Computed values

InGaBAl3P6 (No. 8) by rSCAN (remark: doubtful: it includes the strain energy of another functional's geometry) => E_mix (ref. InGa2Al3P6 and InB2Al3P6, both Cm) 28.87 meV per atom